Computed values

NbPd$_3$V$_2$ (space group P4/mmm)
functional: GGA-PBEsol
bulk resistivity at room temperature: 18.3 μΩ·cm